First-principles data

loss of one I atom from adsorbed CH3CH2I to the Rh(111) surface, leaving C2H5* and I*, at a chlorine precoverage of 6.0 atoms per nm², in-plane cell area 1.01 nm² by rev-vdW-DF2 -> C-I bond length in the transition state (breaking bond) 2.64 Å, transition-state imaginary-mode wavenumber with immobile slab atoms, sign dropped 155 cm^-1, Q_ads^TS (Bader, net) 0.36 e, ZPE difference between transition state and initial state -0.06 eV
amorphous HfO2 with 6.7 F per nm², F atom (bonded to Mo; one of 3 alike) of intact adsorbed MoF6, coverage 0.84 per nm² by PBEsol ΔSCF on r2SCAN+rVV10 geometries (remark: its lab check passed, but had no case like this; one small patch, and a learned potential made the glass; the surface is metastable, as it has a lower form; a bond of the surface opens; less sure, as electrons probably drifted into a level that the hole pulls down) -> BE(F 1s) relative to E_vac of the surface prior to adsorption (single-line experimental calibration) 690.60 eV
WOF3 on the Si-terminated tetragonal WSi2(112) surface at an initial O coverage of 12.1 atoms/nm², in-plane cell area 1.24 nm² by optB88-vdW//rev-vdW-DF2 (remark: the same calculation in rev-vdW-DF2 missed its lab check on clean surfaces; the surface itself rearranges; the layer rearranges into a higher form than its reference, and a lower one may exist; an adsorbed state may be short-lived; may include a further rebuilding of the surface) -> ΔE_ads relative to the clean surface (positive = weaker adsorption) 1.53 eV
hydroxylated hexagonal La2O3(0001), with 10.0 OH per nm², band of the Mo-O stretch of O bonded to three La and Mo (mixed with the symmetric La-O stretch of O bonded to three La and Mo; one mode per cell) at the reacting site after the step O-H* + MoO2Cl2 → O-MoO2Cl* + HCl, 1.2 nm² cell by rev-vdW-DF2 (remark: one of several forms of this termination; the product may have lower forms) -> mean bond distance of the stretching bonds 1.838 Å
amorphous In-Zn oxide (In:Zn = 1:3), O atom (bonded to 1 In and 3 Zn; 3.34 Å from the defect) at an O vacancy with one H 2.1 Å away (charge -1; as H on metal; the missing O was bonded to 2 In and 2 Zn; the metals nearest to the vacant site are Zn at 1.7 Å, In at 2.0 Å, Zn at 2.3 Å, In at 2.6 Å and Zn at 2.6 Å) by LAK on r2SCAN geometries (remark: such values missed their lab check; a learned potential made the glass; it may ionize in a larger cell; metals trap two of the electrons, and in HSE06 such forms are almost never as stable as charge +1) -> oxygen-17 quadrupolar coupling C_Q 2.41 MHz
hydroxylated anatase TiO2(001), with 4.7 terminal OH per nm², surface O atom (bonded to H and Ti, and to B of the adsorbate; donating an H bond to O; 0.1 Å below the adsorbate-free surface's top heavy atom) beside intact adsorbed BF3, coverage 0.78 per nm² by PBEsol ΔSCF on r2SCAN+rVV10 geometries (remark: its lab check passed, but had no case like this; the real surface's full reconstruction is left out) -> BE(O 1s) relative to E_vac of the surface prior to adsorption (single-line experimental calibration) 537.39 eV, O 1s core-level shift with respect to the substrate line 1.71 eV
amorphous gallium zinc oxide with an atomic Ga:Zn ratio of 1:2, Zn atom (bonded to 4 O; 3.82 Å from the defect) at an O vacancy holding one H (charge -1; as H on metal; the missing O was bonded to 1 Ga and 3 Zn; nearest metals Zn at 1.8 Å, Zn at 1.9 Å, Ga at 2.3 Å, Zn at 2.4 Å and Zn at 3.3 Å) by HSE06 on r2SCAN geometries (remark: such values missed their lab check; a learned potential made the glass; metals trap two of the electrons, and in HSE06 such forms are almost never as stable as charge +1; includes a lasting rearrangement of the glass) -> ⁶⁷Zn quadrupolar coupling constant C_Q 25.6 MHz
surface reaction HCN_ads → CH_ads + N_ads on Ir(111) with 3.9 × 10¹⁴ cm⁻² of preadsorbed N, in-plane cell area 1.03 nm² by harmonic transition-state theory on optB88-vdW//rev-vdW-DF2 (remark: the same calculation in rev-vdW-DF2 missed its lab check on clean surfaces' barriers; the barrier may be too high, as the path starts above the reactants' lowest state; the layer rearranges into a higher form than its reference, and a lower one may exist) -> log10 of the forward rate constant in s⁻¹ at 200 °C -3.5, log10 of the forward rate constant in s⁻¹ at 300 °C -0.9, log10 of the forward rate constant in s⁻¹ at 400 °C 1.0, lg(k_rev/s⁻¹) at 300 °C, site-normalised, unit coverages -0.9